Simulation summary

RuCoNi2 (Imm2), +1.5% uniaxial strain along [001], other dimensions held / DFT-PBEsol / mean NN distance: 2.503 Å / minimum first-shell distance around Co: 2.500 Å / first-shell Co bond distance (max.): 2.575 Å
ZrTaGa₄ (P6/mmm, hexagonal), using the ZrScGa₄ cell parameters / DFT-r2SCAN / mean NN distance: 2.628 Å / average nearest-neighbor distance at the 14-coordinate Ta site: 2.982 Å
KNiGaF6 (P312), spins 120° spiral / DFT-PBEsol / mean NN distance: 2.005 Å
Ga₂Al₂BAs₅ (R3m, rhombohedral), uniaxial [0001] strain of -3.6%, laterally clamped / DFT-HSE06 / mean NN distance: 2.311 Å / minimum first-shell distance around As: 2.031 Å / first-shell As bond distance (max.): 2.404 Å